First-principles data

compound	symmetry	functional	result
BiO(NO3) (bismuthyl nitrate)	No. 39	r²SCAN shifted to the HSE06 gap + spin-orbit coupling	refractive index n (λ → ∞) 2.08; high-frequency relative permittivity 4.34; index of refraction at 589 nm 2.16; birefringence in the long-wavelength limit 0.142; Δn(589 nm) 0.162; Abbe number 20
Cs2HoTmSe4 (cesium holmium thulium selenide)	No. 10	r²SCAN+rVV10 shifted to the HSE06 gap	refractive index n (λ → ∞) 2.29; high-frequency relative permittivity 5.24; index of refraction at 589 nm 2.43; birefringence in the long-wavelength limit 0.063; Δn(589 nm) 0.088; energy at which direct absorption first reaches 1 per micrometre 3.34 eV
Ba3Rh(BO3)3	No. 148	r²SCAN shifted to the HSE06 gap	refractive index n (λ → ∞) 1.88; high-frequency relative permittivity 3.53; index of refraction at 589 nm 1.91; birefringence in the long-wavelength limit 0.072; Δn(589 nm) 0.088; Abbe number 34
Na3Y2PuSe6 (sodium yttrium plutonium selenide)	No. 12	r²SCAN+rVV10 shifted to the HSE06 gap	refractive index n (λ → ∞) 2.25; high-frequency relative permittivity 5.08; index of refraction at 589 nm 2.36; birefringence in the long-wavelength limit 0.143; Δn(589 nm) 0.182; energy at which direct absorption first reaches 1 per micrometre 2.82 eV